Calculated properties

surface reaction NH₃* → NH₂* + H* over Ir(111) in the presence of 1.9 adsorbed acac groups per nm², 1.61 nm² cell, acac: acetylacetonate / harmonic transition-state theory on optB88-vdW//rev-vdW-DF2 (remark: the same calculation in rev-vdW-DF2 missed its lab check on clean surfaces' barriers; any barrier to entering the layer is left out) / log10 of the reaction probability per collision from the gas (300 °C, if the layer doesn't block it) -2.0
reaction Rh(acac)(cod)* → Rh(acac)* + cod* on Rh(111) precovered with 2.5 CH3 per nm², 1.57 nm² cell, acac: acetylacetonate, cod: 1,5-cyclooctadiene / harmonic transition-state theory on RPBE//rev-vdW-DF2 (remark: the search may have missed a lower arrangement of the layer; DFT didn't follow the whole path; may be too fast, as any rise to the separated fragments isn't counted) / log10 of the reaction probability per collision from the gas (300 °C, if the layer doesn't block it) -25.2
the reaction Mo(C6H6)2* → Mo(C6H6)* + C6H6* on Mo(110) precovered with 1.1 C6H6 per nm², 1.75 nm² cell / harmonic transition-state theory on rev-vdW-DF2 (remark: this method missed its lab check on clean surfaces' barriers; the barrier may be too high, as the path starts above the reactants' lowest state; a lower path, on which other bonds change too, may exist; the path may rise further; any barrier to entering the layer is left out; only an estimate, as no saddle converged; may be too fast, as any rise to the separated fragments isn't counted) / log10 of the reaction probability per collision from the gas (300 °C, if the layer doesn't block it) -1.4
the reaction Ru(PhEt)(chd)* → Ru(cyclo[CH2CHCHCHCHCH])(PhEt)* + H* on Ru(0001) precovered with 7.5 NH per nm², 1.59 nm² cell, PhEt: ethylbenzene, chd: 1,3-cyclohexadiene / harmonic transition-state theory on optB88-vdW//rev-vdW-DF2 (remark: the same calculation in rev-vdW-DF2 missed its lab check on clean surfaces' barriers; any barrier to entering the layer is left out; may be too fast, as any rise to the separated fragments isn't counted) / log10 of the reaction probability per collision from the gas (300 °C, if the layer doesn't block it) -2.1
reaction Cu(acac)2* → Cu(acac)* + acac* on Al-terminated θ-CuAl2(001) precovered with 1.6 CH3CH(CH2)CH3 per nm², 1.83 nm² cell, acac: acetylacetonate / harmonic transition-state theory on r2SCAN+rVV10//rev-vdW-DF2 (remark: the same calculation in rev-vdW-DF2 missed its lab check on clean surfaces' barriers; the surface itself rearranges; counts from the reactant's rearranged layer; no saddle, as the path falls straight to the products; may be too fast, as any rise to the separated fragments isn't counted) / log10 of the reaction probability per collision from the gas (300 °C, if the layer doesn't block it) 0.0
the reaction H2O* → OH* + H* on Si-terminated tetragonal MoSi2(112) precovered with 7.3 O per nm², 1.24 nm² cell / harmonic transition-state theory on rev-vdW-DF2 (remark: this method missed its lab check on clean surfaces' barriers; the layer has a lower arrangement that the search missed; the barrier may be too high, as the path starts above the reactants' lowest state; the surface itself rearranges; counts from the reactant's rearranged layer; the top may be too high, as its layer is in a higher form than the reactant's; may include a further rebuilding of the surface; any barrier to entering the layer is left out) / log10 of the reaction probability per collision from the gas (300 °C, if the layer doesn't block it) -3.3
TiSi₂(111) surface reaction Si₃H₈* → SiH₃SiHSiH₃* + H* (C54 structure, Si-terminated slab, 10.3 at./nm² of preadsorbed Cl), supercell area of 1.36 nm² / harmonic transition-state theory on rev-vdW-DF2 (remark: this method missed its lab check on clean surfaces' barriers; the layer has a lower arrangement that the search missed; the surface itself rearranges; counts from the reactant's rearranged layer; the top may be too high, as its layer is in a higher form than the reactant's; may include a further rebuilding of the surface) / log10 of the reaction probability per collision from the gas (300 °C, if the layer doesn't block it) -18.6